Simulation summary

According to Boltzmann equation in r2SCAN+U, triclinic Gd3CuO6 (space group P-1) (temperature: 300) (remark: without scattering by spins) has an isotropically averaged lattice contribution to the thermal conductivity at 300 K (DFT+U, r2SCAN functional) of 3.82 W/m-K, a smallest principal value of the lattice thermal conductivity tensor at 300 K from the Boltzmann transport equation with r²SCAN+U of 3.29 W/m-K and a r2SCAN+U Boltzmann-transport phonon thermal conductivity anisotropy factor (highest/lowest direction) at T = 300 K of 1.27.
According to Boltzmann equation in r2SCAN+U, trigonal NiAsO3 (space group P-31m) (temperature: 300) (remark: without scattering by spins) has an isotropically averaged lattice contribution to the thermal conductivity at 300 K (DFT+U, r2SCAN functional) of 19.1 W/m-K, a smallest principal value of the lattice thermal conductivity tensor at 300 K from the Boltzmann transport equation with r²SCAN+U of 14.75 W/m-K and a r2SCAN+U Boltzmann-transport phonon thermal conductivity anisotropy factor (highest/lowest direction) at T = 300 K of 1.44.
According to Boltzmann equation in r2SCAN+U, orthorhombic LaMoO3 (space group Pnma) (temperature: 300) (remark: without scattering by spins) has an isotropically averaged lattice contribution to the thermal conductivity at 300 K (DFT+U, r2SCAN functional) of 5.21 W/m-K, a smallest principal value of the lattice thermal conductivity tensor at 300 K from the Boltzmann transport equation with r²SCAN+U of 4.98 W/m-K and a r2SCAN+U Boltzmann-transport phonon thermal conductivity anisotropy factor (highest/lowest direction) at T = 300 K of 1.09.
At the Boltzmann equation in r2SCAN+U level, Zn2Ni11O13 (space group Immm) (remark: without scattering by spins) shows an isotropically averaged lattice contribution to the thermal conductivity at 300 K (DFT+U, r2SCAN functional) of 23.32 W/m-K.
At the Boltzmann equation in r2SCAN+U level, monoclinic HfSnO4 (space group P2/c) (temperature: 300) shows an isotropically averaged lattice contribution to the thermal conductivity at 300 K (DFT+U, r2SCAN functional) of 15.8 W/m-K, a smallest principal value of the lattice thermal conductivity tensor at 300 K from the Boltzmann transport equation with r²SCAN+U of 12.33 W/m-K, a r2SCAN+U Boltzmann-transport phonon thermal conductivity anisotropy factor (highest/lowest direction) at T = 300 K of 1.50, an average frequency-normalised phonon broadening at 300 K from r2SCAN+U Boltzmann transport calculations of 1.09 % and a proportion of κ_lat due to intermode phonon tunnelling at 300 K (Boltzmann transport, r²SCAN+U) of 1.94 %.
At the Boltzmann equation in r2SCAN+U level, orthorhombic LiNiTiO4 (space group Imma) (temperature: 300) (remark: without scattering by spins) shows an isotropically averaged lattice contribution to the thermal conductivity at 300 K (DFT+U, r2SCAN functional) of 6.92 W/m-K, a smallest principal value of the lattice thermal conductivity tensor at 300 K from the Boltzmann transport equation with r²SCAN+U of 4.25 W/m-K and a r2SCAN+U Boltzmann-transport phonon thermal conductivity anisotropy factor (highest/lowest direction) at T = 300 K of 2.31.
According to Boltzmann equation in r2SCAN+U, rhombohedral Ni2Ge3O8 (space group R-3m) (temperature: 300) (remark: without scattering by spins) has an isotropically averaged lattice contribution to the thermal conductivity at 300 K (DFT+U, r2SCAN functional) of 14.55 W/m-K, a smallest principal value of the lattice thermal conductivity tensor at 300 K from the Boltzmann transport equation with r²SCAN+U of 7.97 W/m-K and a r2SCAN+U Boltzmann-transport phonon thermal conductivity anisotropy factor (highest/lowest direction) at T = 300 K of 2.24.
At the Boltzmann equation in r2SCAN+U level, monoclinic AlCrW2O8 (space group Cm) (temperature: 300) (remark: without scattering by spins) shows an isotropically averaged lattice contribution to the thermal conductivity at 300 K (DFT+U, r2SCAN functional) of 18.02 W/m-K, a smallest principal value of the lattice thermal conductivity tensor at 300 K from the Boltzmann transport equation with r²SCAN+U of 14.88 W/m-K and a r2SCAN+U Boltzmann-transport phonon thermal conductivity anisotropy factor (highest/lowest direction) at T = 300 K of 1.58.
According to Boltzmann equation in r2SCAN+U, KNaMnO2 (space group C2/m) (temperature: 300) (remark: without scattering by spins) has an isotropically averaged lattice contribution to the thermal conductivity at 300 K (DFT+U, r2SCAN functional) of 3.66 W/m-K, a smallest principal value of the lattice thermal conductivity tensor at 300 K from the Boltzmann transport equation with r²SCAN+U of 2.14 W/m-K and a r2SCAN+U Boltzmann-transport phonon thermal conductivity anisotropy factor (highest/lowest direction) at T = 300 K of 2.53.
According to Boltzmann equation in r2SCAN+U, monoclinic Cu3SiO5 (space group C2/m) (temperature: 300) (remark: without scattering by spins) has an isotropically averaged lattice contribution to the thermal conductivity at 300 K (DFT+U, r2SCAN functional) of 4.35 W/m-K, a smallest principal value of the lattice thermal conductivity tensor at 300 K from the Boltzmann transport equation with r²SCAN+U of 2.57 W/m-K and a r2SCAN+U Boltzmann-transport phonon thermal conductivity anisotropy factor (highest/lowest direction) at T = 300 K of 2.76.
According to Boltzmann equation in r2SCAN+U, tetragonal FeSbO4 (space group I4_1md) (temperature: 300) (remark: without scattering by spins) has an isotropically averaged lattice contribution to the thermal conductivity at 300 K (DFT+U, r2SCAN functional) of 22.4 W/m-K, a smallest principal value of the lattice thermal conductivity tensor at 300 K from the Boltzmann transport equation with r²SCAN+U of 21.42 W/m-K and a r2SCAN+U Boltzmann-transport phonon thermal conductivity anisotropy factor (highest/lowest direction) at T = 300 K of 1.13.
According to Boltzmann equation in r2SCAN+U, triclinic Mn3Cr(PO4)4 (space group P-1) (temperature: 300) (remark: without scattering by spins) has an isotropically averaged lattice contribution to the thermal conductivity at 300 K (DFT+U, r2SCAN functional) of 4.37 W/m-K, a smallest principal value of the lattice thermal conductivity tensor at 300 K from the Boltzmann transport equation with r²SCAN+U of 2.88 W/m-K and a r2SCAN+U Boltzmann-transport phonon thermal conductivity anisotropy factor (highest/lowest direction) at T = 300 K of 1.86.